- Si₂CGe (space group #115), -1% strain applied along the [100] axis: PET-MAD-S 1.6 (machine-learned potential) average volume per atom 14.9 Å³/atom
- In₂Ga₃P₅ (space group #160), at 2 gigapascals: GFN1-xTB (tight binding) lowest optical phonon frequency at Γ (imaginary shown as negative) 34.19 cm-1
- Zr₃CN₂ (space group #12): rSCAN (remark: doubtful: it includes the strain energy of another functional's geometry) total energy with respect to the C2/m configuration with 50% unlike-atom pairs -3.312 meV/atom
- VB (space group #225), -2.25% strain applied along the [110] axis: r²SCAN (remark: doubtful: it includes the strain energy of another functional's geometry) strain energy 11.14 meV/atom
- Li₂InFeS₄ (space group #22): GGA-PBE density 3.630 g/cm3, mean NN distance 2.483 Å, a-axis lattice constant 7.375 Å, unit-cell edge length b 7.378 Å, c-axis lattice parameter 10.52 Å, average S-site bond length (first coordination sphere) 2.593 Å
- BeCe₂As₂Te (space group #187), at 4.5 gigapascals: GGA-PBEsol (remark: doubtful) D(E) averaged from about 0.2 eV below to about 0.2 eV above EF 2.082 states/eV per atom, spin polarisation of the electronic states near the Fermi level 88.48 %
- α-Zr₂N₂S, (11-20) biaxial strain, ε = -2.4%: PET-OMat-S+D3(BJ) (machine-learned potential) strain energy 14.29 meV/atom, mean biaxial stress (tension positive) -6.757 GPa
- Zn₅Se₃Te₂ (space group #44), -1% strain applied along the [001] axis: SevenNet-0 (machine-learned potential) strain energy 0.231 meV/atom, σ (uniaxial, tension positive) -0.282 GPa
- Mg₃Zn₃W₂N₈ (space group #6), (001) biaxial strain, ε = +1.5%: GGA-PBEsol average volume per atom 12.7 Å³/atom
- Zn₂AsBr (space group #160), +2.25% strain applied along the [11-20] axis: LDA average volume per atom 23.7 Å³/atom
- LuNi2Si2 (space group I4/mmm), on the lattice of ScNi2Si2: GGA-PBEsol D(E) averaged from about 0.2 eV below to about 0.2 eV above EF 0.639 states/eV per atom, isotropically averaged Drude plasma energy 5.240 eV, bare in-plane plasma frequency ωp,ab 4.638 eV, c-axis Drude plasma frequency 6.273 eV, ρ × λ (directional average) 8.868 10⁻¹⁶ Ω m², ρλ figure of merit for basal-plane transport 10.72 10⁻¹⁶ Ω m²
- In₅GaSb₆ (space group #115): PET-MAD-S 1.6+D3(BJ) (machine-learned potential) average volume per atom 33.4 Å³/atom
- Sr₂CdWO₆ (space group #44): PET-OMat-S (machine-learned potential) structural energy difference relative to the I4/m form 55.15 meV/atom
- Ba₂SnTiO₆ (space group #123), (110) biaxial strain, ε = +3%: rSCAN calculated bandgap energy 2.50 eV
- Ga₃Al₃NP₅ (space group #8), +3% strain applied along the [010] axis: GGA-PBE strain energy 6.534 meV/atom, σ (uniaxial, tension positive) 3.636 GPa
- 2H-WSSe (space group P63mc): optB88-vdW CBM effective mass 0.55 m_0
- cubic perovskite KMgF₃: LDA (remark: without LO-TO splitting) ω_max(Γ) 522 cm-1; vs lab value: highest zone-centre phonon = 498 cm⁻¹ (cubic perovskite, highest of three infrared-active f1u modes, infrared absorption)
- TiTaTe₄ (space group #164), -1.5% strain applied along the [11-20] axis: LDA average volume per atom 24.8 Å³/atom
- TiTa₂NbCo₈ (space group #160), +1.6% strain applied along the [0001] axis: RPBE magnetization M 0.16 μ_B/atom
- HfTiZr₂Se₈ (space group #21): r2SCAN+rVV10 (remark: doubtful: it includes the strain energy of another functional's geometry) ΔHf -1.32 eV atom⁻¹
- GaAlP₂ (space group #115), at 1.5 gigapascals: PET-MAD-S 1.6 (machine-learned potential) average volume per atom 20.0 Å³/atom
- ZrHf2C2Si (space group P3m1): GGA-PBE D(E) averaged from about 0.2 eV below to about 0.2 eV above EF 0.259 states/eV per atom
- TiSnSe4, sheet, +0.75% biaxial strain in its plane: LDA workfunction 5.83 eV
- Ga2TeS (space group Fmmm): HSE calculated lowest direct bandgap 0.308 eV
- YbPbS₂ (space group #166): SevenNet-0 (machine-learned potential) ΔHf -1.36 eV atom⁻¹
- Au₂HgSiTe₄ (space group #121): SevenNet-0 (machine-learned potential) (remark: without LO-TO splitting) ω_max(Γ) 295 cm-1
- PtCuAl (space group #216): RPBE average volume per atom 16.4 Å³/atom
- LaFeAl₂O₆ (space group #123): GGA-PBE density 5.497 g/cm3, mean NN distance 2.002 Å, a-axis lattice constant 3.742 Å, c-axis lattice parameter 7.437 Å, average of the 12 shortest interatomic distances from the Fe site 2.612 Å
- IrCo₂ (space group #164), -1.2% strain applied along the [0001] axis: LDA (remark: not the ground state) magnetization M 0.90 μ_B/atom
- W₂CrMoO₁₂ (space group #44): GGA-PBEsol ΔHf -1.94 eV atom⁻¹
- InAlN₂ (space group #156), (0001) biaxial strain, ε = +0.5%: GGA-PBEsol (remark: without LO-TO splitting) ω_max(Γ) 702 cm-1
- PtPd2NiSi2 (space group P-4m2), -0.75% biaxial strain in the (100) plane: GGA-PBEsol c-axis lattice parameter 5.463 Å, density 10.03 g/cm3, mean NN distance 2.393 Å, shortest Pd–X distance (X in the first shell) 2.372 Å, maximum first-shell Pd–neighbour separation r_max 2.814 Å, εzz (z normal to the (100) plane) 0.855 %